Computed values

When MgCr2TaO6 (R3) is calculated with r²SCAN (remark: doubtful: the run may have ended in a false, metastable or unconverged electronic or spin state), the crystal density is 6.531 g/cc, the mean nearest-neighbour distance is 1.988 Å, the length of lattice vector a is 5.119 Å, the c is 13.62 Å and the ⟨d_NN⟩ (Cr site, 6-fold coordination) is 2.023 Å.
When Cr2C (Pnnm) is calculated with revTPSS, the DOS near E_F (about ±0.2 eV) is 0.899 states/eV per atom.
When Ni2AgAl5 (Imm2) is calculated with PBEsol, the DOS near E_F (about ±0.2 eV) is 0.425 states/eV per atom.
When NbReTe4 (Pmmn) is calculated with rev-vdW-DF2, the E_f is -0.25 eV per atom.